First-principles data

compound, space group, case, method, remark, result
monoclinic CHf₄N₅Zr₂, No. 8, -, r²SCAN, -, density 11.42 g/cm³; mean distance to the nearest neighbour 2.248 Å; lattice constant a 10.72 Å; lattice constant b 3.224 Å; lattice constant c 9.110 Å; β of the conventional cell 115.3 °
rutile magnesium fluoride, No. 136, "(110) surface, thickness t = 9.8 Å", PBE, -, ionization energy 8.75 eV
4H-silicon carbide, -, "Sb_Si (site 2 of 2), 1 of 16 replaced", PBE+D3(BJ), doubtful: it includes the strain energy of another functional's geometry, substitution energy 5.49 eV
orthorhombic HfNb₃O₈, No. 47, -, PET-OMat-S (machine-learned potential), -, elastic Debye temperature 547.1 K
CdMgO2, P3m1, -, PBEsol, -, theoretical widest gap near the Fermi level 0.726 eV; theoretical gap between filled and empty levels 0.726 eV
rhombohedral Sb₂SnTe₄, No. 166, "freestanding sheet, 1L", MACE-MPA-0 (machine-learned potential), doubtful: it includes the strain energy of another functional's geometry, energy of formation -0.19 eV/atom
hexagonal AuInSn₂, No. 187, "Zn_Au, dopant: Zn, 25%", r²SCAN, doubtful, density of states within about 0.4 eV of the Fermi level 0.490 states/eV per atom
InGaAlAs3, Imm2, "(010) surface, 6.2 Å film", HSE06@PBE, -, electron affinity 4.50 eV